Simulation summary

We ran rev-vdW-DF2//r²SCAN+rVV10 on the reaction NH3(g) + C2H5* → NH2* + C2H6(g) (exchange with a surface group; the molecule's H atom bonds to the surface group's C atom, and the rest of the molecule stays on the surface) at a surface Ga atom on otherwise clean GaN(10-10) (a neighbouring N bears H, 1.32 nm² cell) (remark: not checked against measurements) and found that its activation barrier relative to the adsorbed state is 1.57 eV, its apparent barrier referenced to separated reactants is 0.04 eV and its reverse activation energy from the adsorbed products is 0.23 eV.

We ran optB86b-vdW on r²SCAN geometries on solute Nb atoms in titanium(IV) carbide (space group Fm$\bar{3}$m) (rich limits set by the pure elements or spontaneous vacancies, ignoring other compounds) (remark: not checked against measurements) and found that its Q$_{int}$ (equilibrium, Ti-rich, from the most stable site) is 11.47 eV and its Q$_{int}$ (equilibrium, C-rich, from the most stable site) is 12.33 eV.

We ran rev-vdW-DF2 on r²SCAN+rVV10 geometries on the reaction Si-O + HCl → Si-Cl + H-O of one molecule with one Si-O bond in normal-density amorphous SiO$_{2}$ generated by bond switching (at one 1.64 Å bond picked for a low transition state, with the attacked Si bonded to 4 O, and the leaving O to 2 Si at an angle of 113° to the bond) (remark: the same calculation in r2SCAN+rVV10 missed its lab check on reaction energies; the glass is a bond-switching model) and found that its product-state energy with the free molecule plus empty glass as the zero of energy (negative = more stable) is 0.44 eV.

We ran DD-PBE0 on HSE06 geometries on Sr on Zr's site next to Ta on Zr's site in monoclinic ZrO2 (space group P21/c) (charge 0, spin 1/2, about C1 symmetry, nucleus: Zr with 7 O at 2.04 to 2.31 Å, 3.91 Å from the atom with the most spin) (remark: this charge is never the stable one) and found that its atomic spin population (Voronoi partitioning) is 0.006 electrons.

When a Ga atom (bonded to 5 O; 3.69 Å from the defect) at an O vacancy (charge 0; the missing O was bonded to 2 In and 1 Ga; nearest metals In at 1.6 Å, Ga at 1.6 Å, In at 2.3 Å, In at 3.2 Å and Ga at 3.5 Å) in indium gallium oxide (amorphous, 3 In per 1 Ga) is calculated with HSE06 on r²SCAN geometries (remark: such values missed their lab check; a learned potential made the glass), the ⁷¹Ga quadrupole coupling constant (C_Q) is 12.5 MHz.

When gaseous Co(CO)(NO)(N2) (name: carbonyl(dinitrogen)(nitrosyl)cobalt) is calculated with binary-encounter-Bethe (BEB) theory on G0W0 levels//ωB97X-D3(BJ) (remark: not checked against measurements; spin-contaminated), the Maxwellian EII rate coefficient at kT_e = 2 eV is 5.1e-16 m³/s, the Maxwellian EII rate coefficient at kT_e = 3 eV is 3e-15 m³/s, the Maxwellian EII rate coefficient at kT_e = 5 eV is 1.6e-14 m³/s and the Maxwellian EII rate coefficient at kT_e = 10 eV is 8.1e-14 m³/s.

We ran HISS on a Si vacancy near the interface in a HfO$_{2}$/SiO$_{2}$/Si(110) stack (2.7 Å into the Si from interface 4, the lower (110) face of Si against SiO2, at a site bonded to 4 Si) (remark: one site in one model; a nearby site is lower; a lower state of another sort isn't counted; not converged with the cell's size; the same calculation in HSE06 missed its lab check) and found that its spacing of the (q/q−1) and (q+1/q) charge transition levels, U_eff = ε(q/q−1) − ε(q+1/q), at q = +1 is 0.57 eV and its spacing of the (q/q−1) and (q+1/q) charge transition levels, U_eff = ε(q/q−1) − ε(q+1/q), at q = 0 is 0.30 eV.

When the gas-phase protolysis GeH4 + (CH3)2NNH2 → GeH3NHN(CH3)2 + H2 is calculated with ωB97X-D3(BJ), the length of the reacting Ge–H bond in the first reactant is 1.53 Å, the MBO(Ge–H) for the reacting bond in the first reactant is 0.96, the Ge Hirshfeld charge (first reactant) is 0.24 e, the r(H-N) for the reacting bond of reactant 2 is 1.01 Å and the Mayer bond order of the reacting H-N bond in the second reactant is 0.99.